DD-PBE0 on HSE06 geometries run on monoclinic hafnia (No. 14), Zr atom occupying a Hf lattice site complexed with a N atom occupying an O lattice site, charge 0, spin 1/2, on the O site with 3 Hf at a mean 2.08 Å, about C1 symmetry, nucleus: O with 3 Hf at 2.04 to 2.14 Å, 2.8 Å from the atom with the most spin (remark: this charge is never the stable one) finished: ¹⁷O Fermi contact term = -8.56 MHz, anisotropic part b of the ¹⁷O hyperfine interaction (A∥ = a_iso + 2b) = -5.34 MHz, ¹⁷O NQCC = -0.68 MHz, Voronoi atomic spin population ρ = 0.031 electrons